Simulation summary

crystal, space group, system, measured, functional, remark, result
orthorhombic iron disilicide, -, "Be_Si (site 1 of 2), x_Be = 3.12%", -, r2SCAN, "doubtful: the moment doesn't fit the electron count, so bands are partly filled on this k-mesh", net spin magnetization integrated over the cell 1.496 μ_B; maximum spin magnetic moment on a single atom 1.227 μ_B
Ta2Ru, "P4/mmm, #123", -, -, r2SCAN-L, doubtful: it includes the strain energy of another functional's geometry, formation energy per atom -0.28 eV per atom
MnPt4PdAs, P4/mmm, "neutral Pd interstitial, 28-atom cell", -, PBEsol+DMFT, -, largest lasting magnetic moment of any d shell in the paramagnetic regime 4.154 μ_B; maximum instantaneous local moment of a d shell 4.229 μ_B
NbIr3, "Pm-3m, #221", "Mg_Ir, 1 in every 24 substituted", -, PBEsol, -, electronic density of states near the Fermi level (within about 0.4 eV) 0.444 states/eV per atom
LuCuO3, "Pnma, #62", "(100) surface, film thickness 9.1 Å", -, r2SCAN+D3(BJ)-ATM, -, ionisation energy 6.21 eV
LuAG (lutetium aluminum garnet), -, "Hf_Lu, 1 in every 12 substituted", "undoped Lu3Al5O12 (garnet, Ia-3d): band gap 7.0 eV", DD-RSH-CAM, -, calculated largest spacing between adjacent energy levels near the Fermi level 5.801 eV; calculated energy gap between occupied and unoccupied states 2.570 eV; net spin magnetization integrated over the cell 1 μ_B; maximum spin magnetic moment on a single atom 0.424 μ_B
CaOBr, "C2/m, #12", "two-dimensional structure, 2-layer stack", -, r2SCAN, -, electron effective mass m* 0.89 m0
Y8GeSe3S3, R-3m, "neutral S vacancy, 30-atom cell", -, PBEsol, -, electronic density of states near the Fermi level (within about 0.4 eV) 0.466 states/eV per atom